DFT results

| Crystal | Theory | Remark | Result |
|---|---|---|---|
| La2Hf2O7(110) [Fd-3m] grown on Rh(110) [Fm-3m] | r2SCAN+rVV10 | this method missed its lab check | film ε_∞,zz (z along the surface normal) 4.33 |
| Ni5Ga3 on top of ZnO(10-10) | r2SCAN with HSE06 band edges | this method failed its lab check | E_c − E_F at the interface 0.02 eV; E_F − E_v at the interface 2.47 eV |